Simulation summary

We ran r2SCAN + SOC on Pd3Si [Pnma] (remark: The undoped crystal's own electrons and holes change the coefficient by 10 μV/K or more up to 10²¹ per cm³ at 300 K, up to 10²¹ at 600 K and up to 10²¹ at 900 K, and the second set's often at heavier doping and lower temperature too. Those values, of which some even have their sign reversed, hang on the overlap, and on giving electrons and holes the same relaxation time) and found that its undoped Seebeck coefficient with scattering by density of states (300 K) is -1 μV/K, its undoped Seebeck coefficient with scattering by density of states (600 K) is 2 μV/K and its undoped Seebeck coefficient with scattering by density of states (900 K) is 1 μV/K.

When electrons in GaAlS3 [Cc] is calculated with r2SCAN + SOC, the Seebeck coefficient at 900 K (doping 1e+18 per cm³) is -736 μV/K, the Seebeck coefficient at 900 K (doping 1e+19 per cm³) is -539 μV/K, the Seebeck coefficient at 900 K (doping 1e+20 per cm³) is -348 μV/K and the Seebeck coefficient at 900 K (doping 1e+21 per cm³) is -175 μV/K.

When HgCu$_{2}$SiS$_{4}$ [I$\bar{4}$2m, no. 121] (T/K = 300) is calculated with DFT (r2SCAN), the lattice thermal conductivity (a) is 1.7 W/(m K), the lattice thermal conductivity (b) is 1.7 W/(m K) and the lattice thermal conductivity (c) is 0.96 W/(m K).

We ran r2SCAN and r2SCAN+rVV10 on BeHg$_{2}$Te$_{3}$ [Cmc2$_{1}$, no. 36] (remark: signs depend on the cell's orientation) and found that its ions' part of the Pockels coefficient (r33) is -4.00 pm/V, its ions' part of the Pockels coefficient (r13) is 3.14 pm/V, its ions' part of the Pockels coefficient (r23) is 2.41 pm/V, its ions' part of the Pockels coefficient (r51) is 1.79 pm/V and its ions' part of the Pockels coefficient (r42) is 1.35 pm/V.

We ran r2SCAN+U on V$_{4}$CrMnO$_{12}$ [P1, no. 1] and found that its vibrational free energy (50 K) is 72 meV/atom, its vibrational free energy (100 K) is 71 meV/atom, its vibrational free energy (200 K) is 61 meV/atom, its vibrational free energy (298 K) is 45 meV/atom, its vibrational free energy (600 K) is -41 meV/atom and its vibrational free energy (1000 K) is -208 meV/atom.

We ran r2SCAN + SOC on cobalt phosphosulfide [Pbca, no. 61] (remark: The undoped crystal's own electrons and holes change the coefficient by 10 μV/K or more up to 10¹⁸ per cm³ at 900 K, and the second set's often at heavier doping and lower temperature too. Those values hang on the gap, and on giving electrons and holes the same relaxation time. r2SCAN usually makes a gap too narrow. HSE06 gives these bands a gap of 1.88 eV) and found that its undoped Seebeck coefficient (600 K) is 403 μV/K and its undoped Seebeck coefficient (900 K) is 189 μV/K.

We ran DFT (r2SCAN) on SnSc$_{3}$K$_{3}$S$_{8}$ [R$\bar{3}$m, no. 166] (T/K = 600) and found that its cubic forces at classical thermal displacements percent of harmonic is 28, its four phonon percent of heat carrying phonons scattering is 10 and its tunnelling percent of conductivity is 24.

When Mo$_{3}$WTe$_{2}$Se$_{6}$ [P3m1, no. 156] (T/K = 600) is calculated with r2SCAN+rVV10, the lattice thermal conductivity (a) is 20 W/(m K), the lattice thermal conductivity (b) is 20 W/(m K) and the lattice thermal conductivity (c) is 0.63 W/(m K).

We ran DFT (r2SCAN) on Sr2Fe2OSe2F2 [I4/mmm] (at 600 K) and found that its lattice thermal conductivity (a) is 2.2 W/(m K), its lattice thermal conductivity (b) is 2.2 W/(m K) and its lattice thermal conductivity (c) is 1.1 W/(m K).

We ran r2SCAN+rVV10 on MgCaSrAsP [Cmc2$_{1}$, no. 36] (remark: without LO-TO splitting) and found that its top optical phonon is 315 cm-1.

When electrons in the conduction band of silver sulfate [I$\bar{4}$2m, no. 121] is calculated with HSE06 + SOC, the Seebeck coefficient at 600 K (doping 1e+18 per cm³) is -497 μV/K, the Seebeck coefficient at 600 K (doping 1e+19 per cm³) is -301 μV/K and the Seebeck coefficient at 600 K (doping 1e+20 per cm³) is -126 μV/K.

We ran DFT (r2SCAN) on Ga$_{6}$Ti$_{10}$N [P$\bar{3}$1m, no. 162] and found that its rms displacement at 298 K (Ti, c) is 0.073 Å, its rms displacement at 298 K (Ti, perpendicular to c) is 0.075 Å, its rms displacement at 298 K (Ga, c) is 0.097 Å, its rms displacement at 298 K (Ga, perpendicular to c) is 0.068 Å, its rms displacement at 298 K (N, c) is 0.073 Å and its rms displacement at 298 K (N, perpendicular to c) is 0.070 Å.

We ran DFT (r2SCAN) on DyAu₂Si₂ [I4/mmm] and found that its superconducting temperature at other mu star without 4f moments (0.10) is 0.52 K and its superconducting temperature at other mu star without 4f moments (0.16) is 0.00 K.

When sodium tetrachlorogallate [P2$_{1}$2$_{1}$2$_{1}$, no. 19] is calculated with r2SCAN+rVV10, the isochoric specific heat at 298 K is 0.593 J/(g K).

We ran r2SCAN + SOC on Y2Ti2O5S2 [I4/mmm] (remark: The undoped crystal's own electrons and holes change the coefficient by 10 μV/K or more up to 10¹⁸ per cm³ at 900 K, and the second set's often at heavier doping and lower temperature too. Those values hang on the gap, and on giving electrons and holes the same relaxation time. r2SCAN usually makes a gap too narrow. HSE06 gives these bands a gap of 1.91 eV) and found that its undoped conductivity over relaxation time (a, 600 K) is 0.00032 ×10¹⁸ per Ω m s, its undoped conductivity over relaxation time (a, 900 K) is 0.019 ×10¹⁸ per Ω m s, its undoped conductivity over relaxation time (c, 600 K) is 6.8e-06 ×10¹⁸ per Ω m s and its undoped conductivity over relaxation time (c, 900 K) is 0.00056 ×10¹⁸ per Ω m s.

We ran HSE06 + SOC on p-type transport in ZrAsO$_{4}$F [C2/m, no. 12] (remark: The holes are so heavy that they may hop rather than move in bands, which the calculation assumes) and found that its Seebeck coefficient at 600 K (doping 1e+18 per cm³) is 833 μV/K, its Seebeck coefficient at 600 K (doping 1e+19 per cm³) is 635 μV/K, its Seebeck coefficient at 600 K (doping 1e+20 per cm³) is 436 μV/K and its Seebeck coefficient at 600 K (doping 1e+21 per cm³) is 238 μV/K.